| Compound | Space group | Case | Theory | Remark | Defect formation energy [eV] |
|---|---|---|---|---|---|
| CaPd$_3$S$_4$ | Pm-3n, #223 | neutral vacant calcium site, 32-atom supercell, referenced to the pure elements | LDA | doubtful: it includes the strain energy of another functional's geometry | 6.7 |
| RuPt$_{14}$Pd | P4/mmm, #123 | neutral palladium-on-platinum antisite defect (site 5 of 5), 32-atom supercell, referenced to the pure elements | GAM | doubtful: it includes the strain energy of another functional's geometry | 0.0 |
| Y3Pt2Au3 | P31m | neutral Au interstitial, 24-atom cell, from the pure elements | r²SCAN+SOC | doubtful: it includes the strain energy of another functional's geometry | -0.1 |
| Mg$_2$PbF$_6$ | P-31m, #162 | neutral vacant fluorine site, 27-atom supercell, referenced to the pure elements | WC | doubtful: it includes the strain energy of another functional's geometry | 5.9 |
| Hf$_3$Pt$_2$NiAl$_3$ | P31m, #157 | neutral nickel-on-platinum antisite defect, 27-atom supercell, referenced to the pure elements | AM05 | doubtful: it includes the strain energy of another functional's geometry | 1.3 |
| CaMg$_{14}$Zr | P4/mmm, #123 | neutral zirconium-on-magnesium antisite defect (site 1 of 5), 32-atom supercell, referenced to the pure elements | r²SCAN-L | doubtful: it includes the strain energy of another functional's geometry | 0.0 |
| Cd$_3$ZnSe$_4$ | P-43m, #215 | neutral native zinc interstitial, 32-atom supercell, referenced to the pure elements | HSE06 | doubtful: it includes the strain energy of another functional's geometry | 2.2 |
| VMo$_4$Ge$_3$ | C2/c, #15 | neutral vacant germanium site (next to 2 Ge and 8 Mo), 32-atom supercell, referenced to the pure elements | r2SCAN | - | 0.9 |
| PdTe | R-3m | neutral H interstitial, 28-atom cell, Te-rich | HSE06 | doubtful: it includes the strain energy of another functional's geometry | 1.1 |
| Sc$_3$Cu$_2$Zn$_3$ | P-62m, #189 | neutral vacant zinc site, 24-atom supercell, referenced to the pure elements | LDA | doubtful: it includes the strain energy of another functional's geometry | 1.6 |
| Sr$_3$Pt$_7$Au$_2$ | C2/m, #12 | neutral vacant platinum site (6-fold site), 36-atom supercell, referenced to the pure elements | r2SCAN | - | 1.9 |
| SrZn$_2$Al$_6$ | P4/mmm, #123 | neutral strontium-on-aluminum antisite defect (site 1 of 3), 36-atom supercell, referenced to the pure elements | r²SCAN+SOC | - | 1.2 |